Calculated properties

compound & space group & case & method & remark & result \\
\hline
CaZrGe2O7 & C2 & - & r2SCAN & - & total (electronic + ionic) dielectric constant 15.0 \\
CuTaF6 & R-3 & holes & r²SCAN + spin-orbit coupling & The undoped crystal's own electrons and holes change the coefficient by 10 μV/K or more up to 10¹⁹ per cm³ at 900 K, and the second set's often at heavier doping and lower temperature too. Those values hang on the gap, and on giving electrons and holes the same relaxation time. r2SCAN usually makes a gap too narrow. HSE06 gives these bands a gap of 2.69 eV; The holes are so heavy that they may hop rather than move in bands, which the calculation assumes & 300 K Seebeck coefficient when doped to 1e+18 carriers per cubic centimeter 861 μV/K; 300 K Seebeck coefficient when doped to 1e+19 carriers per cubic centimeter 662 μV/K; 300 K Seebeck coefficient when doped to 1e+20 carriers per cubic centimeter 464 μV/K; 300 K Seebeck coefficient when doped to 1e+21 carriers per cubic centimeter 265 μV/K \\
wurtzite CdSe & P6$_{3}$mc & - & HSE06 + spin-orbit coupling & - & relaxation-time-normalized electrical conductivity of the undoped crystal parallel to the a axis at 900 K 0.00058 ×10¹⁸ per Ω m s; conductivity-to-relaxation-time ratio (undoped, c direction, 900 K) 0.00062 ×10¹⁸ per Ω m s \\
Ca$_{3}$La$_{4}$O$_{9}$ (calcium lanthanum oxide) & R3 & p-type conduction & HSE06 + spin-orbit coupling & - & 600 K Seebeck coefficient when doped to 1e+18 carriers per cubic centimeter 767 μV/K; 600 K Seebeck coefficient when doped to 1e+19 carriers per cubic centimeter 569 μV/K; 600 K Seebeck coefficient when doped to 1e+20 carriers per cubic centimeter 371 μV/K; 600 K Seebeck coefficient when doped to 1e+21 carriers per cubic centimeter 174 μV/K \\